DFT results

When a film of rhenium(0001) on vanadium pentoxide (001) is calculated with r²SCAN+rVV10 (remark: the interface didn't stay intact), the interface distance d_int is 1.31 angstrom.
When a film of iridium(111) on Ca-terminated calcium titanate (010) is calculated with r²SCAN+rVV10, the interface distance d_int is 2.47 angstrom.
When a film of molybdenum(110) on magnesium carbonate (101̄4) is calculated with r²SCAN+rVV10, the interface distance d_int is 2.06 angstrom.
When a film of gallium(010) on baddeleyite-structured zirconia(1̄11) is calculated with r²SCAN+rVV10, the interface distance d_int is 1.79 angstrom.
We ran r²SCAN+rVV10 on a film of tungsten(110) on rhenium diboride (101̄0) and found that its interface distance d_int is 1.90 angstrom.
We ran r²SCAN+rVV10 on a film of rhodium(111) on ditungsten carbide (111) and found that its interface distance d_int is 1.61 angstrom.
We ran r²SCAN+rVV10 on a film of cobalt(0001) on barium sulfate (001) and found that its interface distance d_int is 2.25 angstrom.
When Li(110) on Al2O3(11−20) (corundum structure) is calculated with r²SCAN+rVV10, the interface distance d_int is 1.50 angstrom.
We ran r²SCAN+rVV10 on a film of silver(001) on gallium phosphate (011̄2) and found that its interface distance d_int is 1.78 angstrom.
We ran r²SCAN+rVV10 on a film of copper(111) on hafnium carbide (110) and found that its interface distance d_int is 1.86 angstrom.
When a film of nickel(111) on baddeleyite-structured hafnium oxide (111) is calculated with r²SCAN+rVV10, the interface distance d_int is 1.42 angstrom.
We ran r²SCAN+rVV10 on a film of niobium(110) on dimolybdenum carbide (111) and found that its interface distance d_int is 1.39 angstrom.
When a film of bismuth(0001) on ceria(111) is calculated with r²SCAN+rVV10, the interface distance d_int is 2.73 angstrom.
When Rh(111) on SrHfO3(001) (orthorhombic perovskite structure) is calculated with r²SCAN+rVV10, the interface distance d_int is 1.73 angstrom.
We ran r²SCAN+rVV10 on a film of iron(110) on baddeleyite-structured hafnium oxide (111) and found that its interface distance d_int is 1.38 angstrom.
When a film of platinum(001) on ceria(110) is calculated with r²SCAN+rVV10, the interface distance d_int is 2.14 angstrom.
When a film of titanium nitride (001) on hafnium silicate (101) is calculated with r²SCAN+rVV10, the interface distance d_int is 2.09 angstrom.
When a film of zinc(0001) on rutile-structured titanium dioxide (100) is calculated with r²SCAN+rVV10, the interface distance d_int is 2.51 angstrom.
We ran r²SCAN+rVV10 on a film of iridium(111) on Ta-terminated ε-TaN-structured tantalum nitride (0001) and found that its interface distance d_int is 1.92 angstrom.
We ran r²SCAN+rVV10 on a film of chromium(110) on BaO-terminated barium stannate (001) (remark: the interface didn't stay intact) and found that its interface distance d_int is 2.26 angstrom.
We ran r²SCAN+rVV10 on Pt(111) on Mg-ended KMgF3(001) (cubic perovskite structure) and found that its interface distance d_int is 2.77 angstrom.
When a film of lanthanum(111) on polar orthorhombic hafnia-structured hafnium oxide (110) is calculated with r²SCAN+rVV10, the interface distance d_int is 2.17 angstrom.
We ran r²SCAN+rVV10 on CuZn(110) on GaPO4(01−12) (berlinite structure) and found that its interface distance d_int is 2.02 angstrom.
When CoAl(110) on TiC(110) (rock salt structure) is calculated with r²SCAN+rVV10, the interface distance d_int is 1.41 angstrom.